First-principles data

formula; space group; case; functional; remark; average electron effective mass [m₀]; measured
PbSi₄C₅; R3m; -; DFT-LDA; -; 0.37; -
MgSiN₂; R3m; +3% biaxial strain in (0001), no Poisson relaxation; rSCAN; -; 0.26; -
PbTeO₃; P2₁/m; under uniaxial strain of -2% in the [010] direction; GGA-PBEsol; doubtful; 0.72; -
SnHf₂O₆; P3̄m1; under an applied pressure of 10 GPa; PW91; -; 0.68; -
ZrGeO₄; P2₁2₁2; -; GGA-PBE; -; 0.51; -
TiO₂; P6₂22; -; TPSS; -; 1.19; TiO2 (anatase, I41/amd): electron mass 1 m_e (smallest effective mass, slightly oxygen-deficient)
InScO₃; C2/m; -; RPBE; -; 0.43; -
NbScCa₂O₆; P4/mmm; -; GGA-PBE; doubtful; 0.43; -
AlGa₂InS₆; Cm; -; PBE+D3; -; 0.17; -
NaBiS2; Cmmm; -; GGA-PBE; -; 0.15; -
GaSc₃O₆; R3; under an applied pressure of 4 GPa; DFT-LDA; -; 1.80; -
SnMg₂GeO₆; R3; -; GGA-PBEsol; -; 0.30; -
GaAgSeS; I2₁2₁2₁; (001) in-plane biaxial strain of -1%; GGA-PBEsol; -; 0.08; -
AlGa₂PAs₂; Cm; (001) in-plane biaxial strain of +1%; GGA-PBEsol; -; 0.08; -
rutile GeO₂; P4₂/mnm; -3% biaxial strain in (001), no Poisson relaxation; LAK; -; 0.28; -
YAlO3; R3m; -; r²SCAN; -; 0.55; -